DFT results

amorphous InGaZnO4 (cooled at 3 K/ps), Ga atom (bonded to 4 O; 2.46 Å from the defect) at interstitial H (charge -1; as H on metal; nearest metals Zn at 1.5 Å, Ga at 2.5 Å, Ga at 2.7 Å, In at 2.9 Å and Ga at 3.0 Å) by r2SCAN (remark: such values missed their lab check; a learned potential made the glass; usually not the lowest form at this charge; includes a lasting rearrangement of the glass; the sign means little, as η is near 1) → quadrupole coupling C_Q of ⁷¹Ga 29.4 MHz, field-gradient asymmetry η 0.94